First-principles data

Within HSE06, O vacancy close to the GaN(0001)/Al$_{2}$O$_{3}$ interface (depth 3.2 Å in a-Al$_{2}$O$_{3}$ from interface 2 with the N face (000$\bar{1}$) of GaN, site with 3 Al neighbours) (remark: one site in one model; the glass itself may hold the carrier; includes a wider rearrangement of the stack; not converged with the cell's size; a lower structure may be missing; this method missed its lab check; includes rebonding) is found to have a vertical charge transition level above the GaN VBM (charge +1 → +2) of 0.93 eV, an E$_{rel}$ (q: +1 → +2, after the vertical transition) of 1.86 eV and an offset ΔQ of the potential energy minima in the configuration coordinate diagram, +2/+1 of 14.0 amu^½ Å.